Computed values

## SrLa2ZnO5 in I4/mcm
r2SCAN results
theoretical density: 6.36 g/cm3
E_compound − E_competing phases: 36 meV/atom
cohesive energy (E_coh): 5.86 eV atom⁻¹

## CsTi3O6 in C2/m
PBEsol results
theoretical density: 4.28 g/cm3
E_compound − E_competing phases: -2 meV/atom
electronic density of states at the Fermi level N(E_F): 0.43 per eV per atom

## BiSe in R3m
LDA results
theoretical density: 8.62 g/cm3
E_compound − E_competing phases: 42 meV/atom
electronic density of states at the Fermi level N(E_F): 0.33 per eV per atom
experimental value: BiSe (nevskite, P-3m1): density 8.31 g/cm³

## K2AgCu2SeS2 in Cmcm
r²SCAN+rVV10 results
theoretical density: 3.75 g/cm3
E_compound − E_competing phases: 103 meV/atom
cohesive energy (E_coh): 3.40 eV atom⁻¹
electronic density of states at the Fermi level N(E_F): 0.24 per eV per atom

## SrCu2SiO4 in I-42m
r2SCAN results
theoretical density: 5.35 g/cm3
E_compound − E_competing phases: 171 meV/atom
cohesive energy (E_coh): 5.27 eV atom⁻¹

## NbRe2Al in Fm-3m
r2SCAN results
theoretical density: 13.41 g/cm3
cohesive energy (E_coh): 6.50 eV atom⁻¹
electronic density of states at the Fermi level N(E_F): 0.731 per eV per atom

## Zn6SiCl16 in I-43m
r2SCAN results
theoretical density: 2.69 g/cm3
E_compound − E_competing phases: -1 meV/atom
cohesive energy (E_coh): 2.89 eV atom⁻¹

## Pt4AgAu in Cm
r2SCAN results
theoretical density: 18.86 g/cm3
E_compound − E_competing phases: 31 meV/atom
cohesive energy (E_coh): 4.84 eV atom⁻¹
electronic density of states at the Fermi level N(E_F): 1.16 per eV per atom

## Sc2Hf2N3F2 in R-3m
r2SCAN results
theoretical density: 8.11 g/cm3
E_compound − E_competing phases: 69 meV/atom
cohesive energy (E_coh): 6.70 eV atom⁻¹
electronic density of states at the Fermi level N(E_F): 0.29 per eV per atom

## ScGeTe3 in R-3
r²SCAN+rVV10 results
theoretical density: 5.36 g/cm3
E_compound − E_competing phases: -24 meV/atom
cohesive energy (E_coh): 3.93 eV atom⁻¹

## NaLiNi2Ga3 in R3m
r2SCAN results
theoretical density: 5.54 g/cm3
cohesive energy (E_coh): 3.17 eV atom⁻¹
electronic density of states at the Fermi level N(E_F): 0.315 per eV per atom

## TaPtAl in Cmcm
r2SCAN results
theoretical density: 14.36 g/cm3
cohesive energy (E_coh): 6.47 eV atom⁻¹
electronic density of states at the Fermi level N(E_F): 0.43 per eV per atom